Computed values

the reaction Al(N(CH3)2)(MeCp)* → Al(N(CH3)2)* + (MeCp)* on Al-terminated D023-ZrAl3(110) was studied in RPBE//rev-vdW-DF2 (remark: this method puts whole depositions too far uphill), where its surface reaction energy ΔE, each adsorbate in its own cell equals 0.30 eV.

Within optB88-vdW//rev-vdW-DF2, *CHC → *C2 + *H on Ni2Al3(10-11) (Al-terminated) (remark: not checked against measurements) is found to have a surface reaction energy ΔE, each adsorbate in its own cell of 0.23 eV.

Within rev-vdW-DF2 on r2SCAN+rVV10 geometries, the reaction Ta-O + HCl → Ta-Cl + H-O of one molecule with one Ta-O bond in amorphous Ta2O5 (at one 1.92 Å bond picked for a low product, with the attacked Ta bonded to 5 O, and the leaving O to 2 Ta at an angle of 132° to the bond) (remark: the same calculation in r2SCAN+rVV10 missed its lab check on reaction energies; a learned potential made the glass; other bonds change too; the search is unsure in glasses with a metal; the molecule splits at another bond first; the attacked bond doesn't fully break) is found to have an E(product) − E(empty glass) − E(free molecule) of -0.81 eV.

Within optB88-vdW//rev-vdW-DF2, the reaction Al(N(CH3)2)* → Al* + N(CH3)2* on Al-terminated NiAl(100) (remark: this method puts whole depositions too far uphill) is found to have a surface reaction energy ΔE, each adsorbate in its own cell of -0.45 eV.